First-principles data

When the NaScO2(10-14) (R-3m)/SnF4(001) (I4/mmm) interface is calculated with r2SCAN+rVV10 with HSE06 band edges, the valence offset (film less substrate) is 4.61 eV and the conduction offset (film less substrate) is 4.86 eV.
We ran r2SCAN+rVV10 with HSE06 band edges on the BeO(11-20) (P63mc)/Ag2SiO3(001) (P212121) interface and found that its valence offset (film less substrate) is -1.81 eV and its conduction offset (film less substrate) is 5.77 eV.
We ran r2SCAN+rVV10 with HSE06 band edges on the CuAlS2(101) (I-42d)/BaSrTi2O6(100) (I4mm) [perovskite (110)] interface and found that its valence offset (film less substrate) is 2.38 eV and its conduction offset (film less substrate) is 2.21 eV.
When the BP(110) (F-43m)/CsPbCl3(110) (Pm-3m) interface is calculated with r2SCAN+rVV10 with HSE06 band edges, the valence offset (film less substrate) is -0.000872 eV and the conduction offset (film less substrate) is 0.397 eV.
We ran r2SCAN+rVV10 with HSE06 band edges on the SrCaSi(001) (Pnma)/ZnSiN2(010) (Pna21) interface, coincidence cell 3 and found that its valence offset (film less substrate) is 2.60 eV and its conduction offset (film less substrate) is -1.44 eV.
We ran r2SCAN+rVV10 with HSE06 band edges on the Rb2PbCl6(110) (Fm-3m)/InGaAs2(100) (P-4m2) [zincblende (110)] interface and found that its valence offset (film less substrate) is -2.37 eV and its conduction offset (film less substrate) is -0.647 eV.
When the ZrO2(110) (Fm-3m)/SrO(100) (Fm-3m) interface, coincidence cell 2 is calculated with r2SCAN+rVV10 with HSE06 band edges, the valence offset (film less substrate) is -0.515 eV and the conduction offset (film less substrate) is -0.294 eV.
When the Ba3V2O8(01-12) (R-3m)/BaTiO3(110) (P4mm) interface is calculated with r2SCAN+rVV10 with HSE06 band edges, the valence offset (film less substrate) is -0.340 eV and the conduction offset (film less substrate) is 1.72 eV.
We ran r2SCAN+rVV10 with HSE06 band edges on the BN(110) (F-43m)/Bi2Se3(0001) (R-3m) interface and found that its valence offset (film less substrate) is -1.95 eV and its conduction offset (film less substrate) is 3.62 eV.
We ran r2SCAN+rVV10 with HSE06 band edges on Fm-3m SrSe(100) on Ibam Ba2ZnBi2(010) and found that its valence offset (film less substrate) is -2.58 eV and its conduction offset (film less substrate) is 0.328 eV.
When the AlP(110) (F-43m)/AgCuS(010) (Cmcm) interface is calculated with r2SCAN+rVV10 with HSE06 band edges, the valence offset (film less substrate) is -1.08 eV and the conduction offset (film less substrate) is 0.0614 eV.
We ran r2SCAN+rVV10 with HSE06 band edges on the AlInP2(100) (P-4m2) [zincblende (110)]/SrZrO3(010) (Pnma) interface, coincidence cell 4 and found that its valence offset (film less substrate) is 3.33 eV and its conduction offset (film less substrate) is 0.216 eV.
When P-3m1 MgBe2N2(0001) on Pn-3m Cu2O(111) is calculated with r2SCAN+rVV10 with HSE06 band edges, the valence offset (film less substrate) is -0.894 eV and the conduction offset (film less substrate) is 2.58 eV.
When the ZnP2(001) (P43212)/IrF3(10-14) (R-3c) interface is calculated with r2SCAN+rVV10 with HSE06 band edges, the valence offset (film less substrate) is 0.229 eV and the conduction offset (film less substrate) is -0.876 eV.
We ran r2SCAN+rVV10 with HSE06 band edges on the AlN(11-20) (P63mc)/GaP(110) (F-43m) interface and found that its valence offset (film less substrate) is -2.22 eV and its conduction offset (film less substrate) is 1.21 eV.
When the Ca2SiO4(110) (Pnma)/SiO2(01-11) (P3221) interface, coincidence cell 4 is calculated with r2SCAN+rVV10 with HSE06 band edges, the valence offset (film less substrate) is 3.57 eV and the conduction offset (film less substrate) is 1.63 eV.
When the SrMg2Sb2(0001) (P-3m1)/HfS2(0001) (P-3m1) interface is calculated with r2SCAN+rVV10 with HSE06 band edges, the valence offset (film less substrate) is 1.59 eV and the conduction offset (film less substrate) is 1.04 eV.
We ran r2SCAN+rVV10 with HSE06 band edges on the TiS2(0001) (P-3m1)/Nd2O2S(0001) (P-3m1) interface (remark: 4f levels left out) and found that its valence offset (film less substrate) is 0.0101 eV and its conduction offset (film less substrate) is -3.27 eV.
When the RuTe2(110) (Pa-3)/TiO2(110) (P42/mnm) interface is calculated with r2SCAN+rVV10 with HSE06 band edges, the valence offset (film less substrate) is 2.28 eV and the conduction offset (film less substrate) is -0.397 eV.
We ran r2SCAN+rVV10 with HSE06 band edges on F-43m ZnS(110) on Cmcm La3TaO7(001) and found that its valence offset (film less substrate) is 1.84 eV and its conduction offset (film less substrate) is 0.318 eV.
When P42/nmc ZrO2(101) on Pnma CaSc2O4(100) is calculated with r2SCAN+rVV10 with HSE06 band edges, the valence offset (film less substrate) is -1.15 eV and the conduction offset (film less substrate) is -0.650 eV.
When the As2Te3(001) (C2/m)/AlInN2(100) (Pmc21) [wurtzite (11-20)] interface is calculated with r2SCAN+rVV10 with HSE06 band edges, the valence offset (film less substrate) is 0.976 eV and the conduction offset (film less substrate) is -0.874 eV.
When the LuNiSb(110) (F-43m)/CuInS2(110) (I-42d) interface is calculated with r2SCAN+rVV10 with HSE06 band edges, the valence offset (film less substrate) is 0.813 eV and the conduction offset (film less substrate) is -0.0311 eV.
When Fm-3m PbSe(100) on Fm-3m CoO(100) is calculated with r2SCAN+rVV10 with HSE06 band edges, the valence offset (film less substrate) is 0.590 eV and the conduction offset (film less substrate) is -2.71 eV.
When I-42m Cu2CdGeTe4(103) on R3m MoS2(0001) is calculated with r2SCAN+rVV10 with HSE06 band edges, the valence offset (film less substrate) is 0.855 eV and the conduction offset (film less substrate) is -0.0307 eV.
When I41/amd BaCu2O2(001) on Fm-3m SrO(100) is calculated with r2SCAN+rVV10 with HSE06 band edges, the valence offset (film less substrate) is 1.61 eV and the conduction offset (film less substrate) is -0.578 eV.
We ran r2SCAN+rVV10 with HSE06 band edges on the HgF2(100) (Fm-3m)/Cu2ZnSnS4(100) (I-4) interface and found that its valence offset (film less substrate) is -1.90 eV and its conduction offset (film less substrate) is -0.745 eV.
We ran r2SCAN+rVV10 with HSE06 band edges on the Ca2Ga2O5(010) (Ima2)/SiO2(10-10) (P3221) interface and found that its valence offset (film less substrate) is 1.85 eV and its conduction offset (film less substrate) is -2.01 eV.
We ran r2SCAN+rVV10 with HSE06 band edges on the Y3GaO6(110) (Cmc21)/YAlO3(001) (Pnma) interface and found that its valence offset (film less substrate) is -0.00376 eV and its conduction offset (film less substrate) is -1.93 eV.
We ran r2SCAN+rVV10 with HSE06 band edges on Pnma PbBr2(100) on Fm-3m KCl(100) and found that its valence offset (film less substrate) is 0.335 eV and its conduction offset (film less substrate) is -2.75 eV.
When F-43m InSb(110) on Pnma MoO3(100) is calculated with r2SCAN+rVV10 with HSE06 band edges, the valence offset (film less substrate) is 2.97 eV and the conduction offset (film less substrate) is -0.150 eV.
We ran r2SCAN+rVV10 with HSE06 band edges on P21/m Zn3Mo2O9(101) on P42/mnm TiO2(110) and found that its valence offset (film less substrate) is 0.183 eV and its conduction offset (film less substrate) is 1.21 eV.